DFT results

Task: estimate the HSE06 result for the (001) surface plane of monoclinic barium trimolybdate [P21/c] (top layer O, then O and Ba, from the bulk band edges).
Answer: E_vac − E_CBM 4.02 eV

Q: What does HSE06 give for the (100) surface plane of tetragonal SrAgTeF [P4/nmm] (top layer SrAgTeF, then SrAgTeF, from the bulk band edges)?
A: The E_vac − E_CBM is 2.12 eV.